CH3OH* → CH3O* + H* on Ir(211) precovered with 12.8 F/nm², 1.09 nm² cell; RPBE//rev-vdW-DF2 (remark: not checked against measurements; the layer rearranges into a higher form than its reference, and a lower one may exist); reaction energy (each species adsorbed separately) 1.70 eV
OH-covered a-InGaZnO4 with 6.9 OH sites per nm², reaction O-InEt2* + H2O → O-InEt(OH)* + C2H6 (co-reactant's ligand exchange; following O-H* + InEt3 → O-InEt2* + C2H6; the grafted In is bonded to two O of the surface), 1.16 nm² cell; r2SCAN+rVV10 (remark: not checked against measurements; one patch of a glass that a learned potential made; other bonds change too); reaction energy (from the separated reactants to the separated products) -0.65 eV; reaction energy (from the separated reactants to the adsorbed products, before desorption) -1.05 eV; desorption energy of the gaseous product 0.40 eV
OH-terminated SiO2(101) (α-cristobalite, single silanols, 4.9 OH nm⁻²), etch step (*NH)SiF(CH3)2 + HF(g) + NH3(g) → *NH2 + NH3(g) + SiF2(CH3)2(g) (HF breaking the last Si-N back bond, with NH3 as the proton's relay), 1.63 nm² cell; RPBE//r2SCAN+rVV10 (remark: not checked against measurements); reaction energy (from the separated reactants to the separated products) -0.94 eV; reaction energy (from the separated reactants to the adsorbed products, before desorption) -0.77 eV; desorption energy of both gaseous products -0.17 eV
Si27C18O45H54 model of porous organosilicate glass (SiCOH) with two methyls for every three silicon atoms, reaction Si-O + CH3OH → Si-OCH3 + H-O of one molecule with one Si-O bond, mean over 3 typical bonds; r2SCAN on r2SCAN+rVV10 geometries (remark: the same calculation in r2SCAN+rVV10 missed its lab check on reaction energies; the glass is a bond-switching model); reaction energy (from the free gas and the empty glass, negative if favourable) 0.31 eV
the reaction CHC* → C2* + H* on Ru/Si-terminated CsCl-type RuSi(110) precovered with 14.4 Si per nm², 0.97 nm² cell; r2SCAN+rVV10//rev-vdW-DF2 (remark: not checked against measurements; an adsorbed state may be short-lived; the surface itself rearranges); reaction energy (each species adsorbed separately) 0.76 eV
bare Si(001)-(2×1) surface, biaxial strain +1.5%, reaction Sn (adatom) + Si (top layer) → Sn (top layer) + Si (adatom) (an adatom's exchange into the top layer), 2.44 nm² cell; r2SCAN+rVV10 (remark: not checked against measurements); reaction energy 0.16 eV
*CH3CH(CH3)NH → *CH3CH(CH3)N + *H on NiAl(100) (Al-terminated); r2SCAN+rVV10//rev-vdW-DF2 (remark: not checked against measurements); reaction energy (each species adsorbed separately) 0.36 eV
Ta3N5 (amorphous), reaction Ta-N + HBr → Ta-Br + H-N of one molecule with one Ta-N bond, at one 2 Å bond picked for a low transition state, with the attacked Ta bonded to 5 N, and the leaving N to 3 Ta at angles of 113° and 137° to the bond; rev-vdW-DF2 on r2SCAN+rVV10 geometries (remark: the same calculation in r2SCAN+rVV10 missed its lab check on reaction energies; a learned potential made the glass; other bonds change too; the search is unsure in glasses with a metal; the molecule splits at another bond first; the attacked bond doesn't fully break); reaction energy (from the free gas and the empty glass, negative if favourable) 0.44 eV